Simulation summary

We ran r2SCAN-D4//ωB97X-D3(BJ) on the electron-attachment-induced fragmentation of vapor-phase InI₃ into InI₂⁻ and neutral I (remark: not checked against measurements) and found that its 0 K thermochemical threshold energy is -0.68 eV.
When the Ne + Ir system (two neutral atoms in free space) (most stable electronic state found, E = 0 for the dissociated atoms) is calculated with scalar-relativistic r2SCAN (remark: not checked against measurements), the interaction energy at a separation of 0.25 Å is 7368.3 eV, the interaction energy at a separation of 0.3 Å is 4713.6 eV, the interaction energy at a separation of 0.35 Å is 3146.4 eV, the interaction energy at a separation of 0.4 Å is 2187.6 eV, the interaction energy at a separation of 0.45 Å is 1565.6 eV and the interaction energy at a separation of 0.5 Å is 1138.2 eV.
When the point defect I_C in beta-silicon carbide (q = +3, n_def = 1 × 10²⁰ cm⁻³, no scattering by free carriers) is calculated with r2SCAN + T-matrix and Boltzmann transport (remark: this method missed its lab check on dopants that give free carriers), the average defect scattering rate of 2 THz phonons from mass contrast alone is 1.5 ns⁻¹, the average defect scattering rate of 3 THz phonons from mass contrast alone is 13 ns⁻¹, the average defect scattering rate of 4 THz phonons from mass contrast alone is 110 ns⁻¹, the average defect scattering rate of 6 THz phonons from mass contrast alone is 270 ns⁻¹, the average defect scattering rate of 8 THz phonons from mass contrast alone is 79 ns⁻¹ and the average defect scattering rate of 12 THz phonons from mass contrast alone is 75 ns⁻¹.
We ran DFT (PBEsol) on pseudomorphic Al/Rh(111) (remark: the same calculation in r2SCAN+rVV10 missed its lab check on wetting) and found that its ΔE per atom for adding monolayer 1 from unstrained bulk metal (< 0 for wetting) is -1.02 eV, its film growth energy per atom for monolayer 2, referenced to the relaxed bulk metal is -0.13 eV, its film growth energy per atom for monolayer 3, referenced to the relaxed bulk metal is 0.14 eV, its γ(1 ML/substrate) − γ(bare substrate), with μ_metal = E_bulk is -2.65 J m⁻², its average energy per atom to desorb the whole first monolayer as free atoms is 4.83 eV and its burial energy per atom of the first monolayer, below the substrate's top layer is -0.67 eV.
We ran scalar-relativistic LDA on the Sc + Ba system (two neutral atoms in free space) (most stable electronic state found, E = 0 for the dissociated atoms) (remark: not checked against measurements) and found that its interaction energy at a separation of 0.25 Å is 11664.6 eV, its interaction energy at a separation of 0.3 Å is 7493.1 eV, its interaction energy at a separation of 0.35 Å is 5060.0 eV, its interaction energy at a separation of 0.4 Å is 3564.5 eV, its interaction energy at a separation of 0.45 Å is 2599.4 eV and its interaction energy at a separation of 0.5 Å is 1914.7 eV.
When the gas-phase abstraction Ir(EtCp)(cod) + OH → Ir(cyclo[CH2CH2CHCHCH2CHCHCH])(EtCp) + H2O (cod: 1,5-cyclooctadiene) is calculated with transition-state theory with Eckart tunneling on ωB97M-V//ωB97X-D3(BJ) (remark: not checked against measurements; overstated, as the saddle lies below the reactants), the log10 of the fraction of collisions leading to reaction at 100 °C (high-pressure limit) is -2.0, the log10 of the fraction of collisions leading to reaction at 200 °C (high-pressure limit) is -2.5, the log10 of the fraction of collisions leading to reaction at 300 °C (high-pressure limit) is -2.8 and the log10 of the fraction of collisions leading to reaction at 400 °C (high-pressure limit) is -2.9.
We ran RPBE//rev-vdW-DF2 on Ru(dmbd) adsorbed on Ru/Si-terminated CsCl-type RuSi(110) (dmbd: 2,3-dimethylbutadiene) (remark: the same calculation in rev-vdW-DF2 missed its lab check) and found that its formation energy (reference species: Ru(s), CH₄(g), H₂(g)) is 6.71 eV.
We ran rev-vdW-DF2 on the band of the torsion of OH bonded to Si (one mode per cell) at the reacting site before the step O-H* + O-Hf(NEtMe)3* → (O)2Hf(NEtMe)2* + HNEtMe (earlier: Hf(NEtMe)4 binds at O-H and loses NEtMe as HNEtMe) on OH-terminated amorphous SiO₂ (4.1 OH nm⁻²) (slab model with a cell area of 1.5 nm²) (remark: not checked against measurements; one small patch, and a learned potential made the glass) and found that its infrared intensity per cell for polarization perpendicular to the surface is 0.4 km/mol.
We ran ωB97M-V//ωB97X-D3(BJ) on the gas-phase dissociative ionization e⁻ + SiMe3(OAc) → SiMe3 + OAc⁺ (rearranged) + 2 e⁻ (remark: not checked against measurements) and found that its 0 K thermochemical threshold energy is 13.02 eV.
When a full inhibitor layer of 2,2,6,6-tetramethyl-3,5-heptanedione (enol) (bound by Hthd → C11H19O2* + ½ H2) on pristine Mo(110) (grafting density 1.3 molecules/nm², 1.54 nm² simulation cell) is calculated with rev-vdW-DF2//r2SCAN+rVV10 (remark: r2SCAN+rVV10 missed its lab check on layers' densities and losses), the mean ΔE_rxn per molecule is -3.43 eV and the reaction energy for re-adsorption of the most weakly bound molecule is -3.42 eV.
We ran DFT (r2SCAN) on a Ga atom (bonded to 4 O at 1.80 to 1.92 Å) in low-density a-InGaZnO₄ model with ρ = 5.24 g·cm⁻³ (sample 6, generated by quenching, no defect introduced) (remark: such values missed their lab check; a learned potential made the glass) and found that its nuclear quadrupole coupling constant C_Q of ⁷¹Ga is 26.9 MHz and its EFG tensor asymmetry is 0.28.
When an O atom (neighbours Zn at 2.05 Å (which has 4 O), Zn at 2.05 Å (4 O), Zn at 2.13 Å (3 O), In at 2.16 Å (5 O); 1.91 Å from the defect) at an O vacancy (charge 0; the missing O was bonded to 1 In and 3 Zn; nearest metals Zn at 1.4 Å, Zn at 1.8 Å, In at 2.0 Å, Zn at 2.5 Å and Zn at 3.1 Å) in amorphous In-Zn oxide (In:Zn = 1:3) (1 eV broadening, energy scale calibrated to ZnO's measured peak) is calculated with r2SCAN with half a core hole (remark: such values missed their lab check; a learned potential made the glass; the structure isn't a minimum in HSE06), the O K-edge XANES onset energy at σ = 0.25 Mb is 530.68 eV, the O K-edge XAS centroid (528–548 eV) is 538.16 eV, the O K-edge NEXAFS peak position (1st of 3) is 535.1 eV, the O K-edge XAS peak position (peak 2 of 3) is 537.3 eV and the energy position of peak 3 of 3 in the O K-edge absorption spectrum is 545.7 eV.
We ran PBE0-D3(BJ) on the gas-phase reaction [InFCl2]2 → 2 InFCl2 and found that its dissociation enthalpy at 298 K is 184.3 kJ mol⁻¹ and its reaction entropy at 298 K and 1 bar is 192 J/(mol K).
When Si substituting for Ir at the Σ3 (112)[1-10] symmetric tilt grain boundary in CsCl-type IrAl (substituting on the most compressed Ir site, one solute atom per 0.88 nm²) is calculated with DFT (r2SCAN) (remark: not checked against measurements), the ΔE_seg from a substitutional site in bulk IrAl (negative = attractive) is -0.32 eV.
We ran DFT (r2SCAN) on migration of the Mo interstitial in hexagonal tantalum nitride (TaN) (P6̄m2) (remark: not checked against measurements; a lower, disordered structure isn't counted; a lower path may be missing) and found that its activation energy for migration within the (001) plane is 2.19 eV and its highest saddle-point energy along the Mo diffusion path relative to bulk Mo is 15.97 eV.
When the point defect Be_Si in sinoite (disilicon dinitride oxide) is calculated with hybrid DFT (HSE06), the E_ZPL (electron capture, initial charge -1) is 4.59 eV, the d_FC (electron capture, initial charge state -1) is 1.09 eV, the average phonon energy for electron capture in charge state -1 is 101 meV, the lower bound to the Huang-Rhys S factor for electron capture at a centre in charge state -1 is 10.8, the classical barrier for nonradiative electron capture in the -1 charge state is 2.81 eV and the emission maximum assuming radiative electron capture by a center of charge -1 is 3.50 eV.
When the point defect Mg_Ga in gallium arsenide (GaAs) (q = -1, n_def = 1 × 10²⁰ cm⁻³, no scattering by free carriers) is calculated with PBEsol (partly with r2SCAN force constants) + T-matrix and Boltzmann transport (remark: the same calculation in r2SCAN missed its lab check on dopants that give free carriers), the average defect scattering rate of 0.5 THz phonons from mass contrast alone is 0.0057 ns⁻¹, the average defect scattering rate of 1 THz phonons from mass contrast alone is 0.11 ns⁻¹, the average defect scattering rate of 1.5 THz phonons from mass contrast alone is 0.79 ns⁻¹, the average defect scattering rate of 2 THz phonons from mass contrast alone is 4.8 ns⁻¹, the average defect scattering rate of 3 THz phonons from mass contrast alone is 28 ns⁻¹ and the average defect scattering rate of 4 THz phonons from mass contrast alone is 4.6 ns⁻¹.
We ran HSE06-D3(BJ)//r2SCAN+rVV10 on the reaction BH3(g) → BH2* + H* (dissociative adsorption) at the two atoms of one dimer (bare Si and bare Si) on clean Ge(001)-2×1, with its top layer of Si (2.56 nm² cell) (remark: not checked against measurements) and found that its energy of reaction, from isolated reactants to product is -2.09 eV.
When the gas-phase oxidative addition Rh(MeCp) + Si2H6 → Rh(MeCp)(SiH3)2 is calculated with transition-state theory with Eckart tunneling on ωB97M-V//ωB97X-D3(BJ) (remark: this method missed its lab check on rates; in ωB97M-V at 300 °C it's limited by collisions, so only an upper bound; needs a change of spin, so may be far slower; overstated, as the saddle lies below the reactants; may be far slower at low pressure; a path in another spin may be far faster), the triplet-channel log₁₀[k_∞(100 °C)/(cm³ molecule⁻¹ s⁻¹)] is -9.5, the triplet-channel log₁₀[k_∞(200 °C)/(cm³ molecule⁻¹ s⁻¹)] is -9.4, the triplet-channel log₁₀[k_∞(300 °C)/(cm³ molecule⁻¹ s⁻¹)] is -9.4 and the triplet-channel log₁₀[k_∞(400 °C)/(cm³ molecule⁻¹ s⁻¹)] is -9.4.
We ran scalar-relativistic MP2 on the In + Hf system (two neutral atoms in free space) (most stable electronic state found, E = 0 for the dissociated atoms) (remark: not checked against measurements; lacks spin-orbit coupling, which matters here; less sure, as one determinant describes the pair poorly) and found that its interaction energy at a separation of 1.8 Å is 10.03 eV and its interaction energy at a separation of 2.2 Å is 0.836 eV.
When the CH₃CFCH₃⁺ + F + 2e⁻ channel in electron ionization of gaseous CH₃CF₂CH₃ (parent molecule: 2,2-difluoropropane) is calculated with r2SCAN-D4//ωB97X-D3(BJ), the 0 K thermochemical threshold energy is 12.16 eV.
We ran PBEsol ΔSCF on r2SCAN+rVV10 geometries on a C atom (bonded to H, 2 C and Y; C-C 1.41 Å, C-Y 2.73 Å; one of 6 alike) of gaseous tris(ethylcyclopentadienyl)yttrium (Y(EtCp)3) (free molecule) (remark: its lab check passed, but lacked some of these elements) and found that its C 1s core-electron binding energy (CEBE) relative to vacuum after calibration to a single measured line is 289.35 eV and its XPS chemical shift of C 1s vs. C bonded to 4 H in CH₄(g) is -1.49 eV.
When a Hf atom (in C7H14HfN3; bonded to 3 N and 5 C, and to N of the surface) of the adsorbed product of the step N-Hf(C5H5)(NMe2)2* + N2H4 → N-Hf(C5H5)(NMe2)(NHNH2)* + HNMe2 (earlier: HfCp(NMe2)3 binds at N-H and loses NMe2 as HNMe2) on β-Si₃N₄(0001) surface with 6.0 NH₂ and 6.0 NH groups per nm² (surface coverage 0.67 nm⁻²) is calculated with PBEsol ΔSCF on r2SCAN+rVV10 geometries (remark: not checked against measurements; the product may have lower forms; less sure for a transition metal in a compound), the hafnium 4f7/2 binding energy minus that of hafnium bonded to 3 nitrogen and 5 carbon atoms in gaseous HfCp(NMe2)3 is -0.81 eV.
We ran ωB97X-D3(BJ) on the gas-phase formation of MoO₂BrCl and BBrCl₂ from MoO₂Br₂ and BCl₃ via ligand exchange and found that its d(Mo-Br) for the reacting bond of reactant 1 is 2.38 Å, its Mayer bond index for the Mo-Br bond that reacts in the first reactant is 1.03, its q_Hirshfeld(Mo) in the first reactant is 0.83 e, its B–Cl bond length (reacting bond, second reactant) is 1.74 Å, its Mayer bond order in reactant 2 of the B–Cl bond involved in the reaction is 1.33 and its q(B) (Hirshfeld, second reactant) is 0.16 e.